- AlNbO4 [P-4m2], pressurized to 8 GPa: PBE lattice constant a 3.368 angstrom, c 5.090 angstrom, density ρ 5.287 g/cc, average nearest-neighbour interatomic distance 1.897 angstrom, shortest Al–neighbor distance in the first coordination shell 1.895 angstrom, longest Al–neighbour distance in the first coordination sphere 1.895 angstrom
- ordered Ni2In1.5Al1.5 [P2/m], -1.2% uniaxial strain parallel to [100]: PBE lattice constant a 5.109 angstrom, unit cell dimension b 4.214 angstrom, c 7.416 angstrom, density ρ 6.865 g/cc, average nearest-neighbour interatomic distance 2.477 angstrom, shortest Ni–neighbor distance in the first coordination shell 2.409 angstrom
- ordered In0.75Ga0.25Se0.5S0.5 [P3m1], (0001) biaxial strain, ε = +4.5%: PBE+D3(BJ) lattice constant a 4.058 angstrom, c 15.58 angstrom, density ρ 4.755 g/cc, average nearest-neighbour interatomic distance 2.597 angstrom, shortest S–neighbor distance in the first coordination shell 2.492 angstrom, longest S–neighbour distance in the first coordination sphere 2.574 angstrom
- CaSc2NbO6 [R32], pressurized to 9 GPa: PBE lattice constant a 5.568 angstrom, c 13.25 angstrom, density ρ 4.467 g/cc, average nearest-neighbour interatomic distance 1.986 angstrom, shortest O–neighbor distance in the first coordination shell 1.927 angstrom, longest O–neighbour distance in the first coordination sphere 2.191 angstrom
- IrCo2Ni [P4/mmm]: PBEsol (remark: not the ground state) lattice constant a 2.567 angstrom, c 6.936 angstrom, density ρ 13.40 g/cc, average nearest-neighbour interatomic distance 2.483 angstrom
- Ti4CN3 [Pm-3m], pressurized to 7.5 GPa: PBEsol lattice constant a 4.191 angstrom, density ρ 5.540 g/cc, average nearest-neighbour interatomic distance 2.095 angstrom
- NaNbSeS [P-6m2], -2.25% uniaxial strain along [0001]: LDA lattice constant a 3.425 angstrom, c 14.03 angstrom, density ρ 5.287 g/cc, average nearest-neighbour interatomic distance 2.575 angstrom, shortest Na–neighbor distance in the first coordination shell 2.728 angstrom, longest Na–neighbour distance in the first coordination sphere 2.814 angstrom
- In5AlP4As2 [Cm]: PBEsol lattice constant a 21.62 angstrom, unit cell dimension b 4.155 angstrom, c 7.191 angstrom, density ρ 4.768 g/cc, average nearest-neighbour interatomic distance 2.503 angstrom, lattice parameter β (conventional cell) 109.4 deg
- La2LuAlO6 [R-3]: LDA lattice constant a 5.639 angstrom, c 13.38 angstrom, density ρ 7.788 g/cc, average nearest-neighbour interatomic distance 2.021 angstrom
- TiPd2Zn [P4/mmm]: PBEsol lattice constant a 3.219 angstrom, c 5.616 angstrom, density ρ 9.305 g/cc, average nearest-neighbour interatomic distance 2.673 angstrom, shortest Zn–neighbor distance in the first coordination shell 2.672 angstrom, longest Zn–neighbour distance in the first coordination sphere 2.808 angstrom
- LaIr3Si2 [P6/mmm], (0001) biaxial strain, ε = -3%: PBE lattice constant a 5.487 angstrom, c 3.772 angstrom, density ρ 13.03 g/cc, average nearest-neighbour interatomic distance 2.580 angstrom, shortest La–neighbor distance in the first coordination shell 3.168 angstrom, longest La–neighbour distance in the first coordination sphere 3.772 angstrom
- ordered Hf0.6Zr0.4C [R-3m], +2% uniaxial strain parallel to [0001]: PBEsol lattice constant a 3.261 angstrom, c 40.91 angstrom, density ρ 10.28 g/cc, average nearest-neighbour interatomic distance 2.321 angstrom, shortest Zr–neighbor distance in the first coordination shell 2.336 angstrom, longest Zr–neighbour distance in the first coordination sphere 2.340 angstrom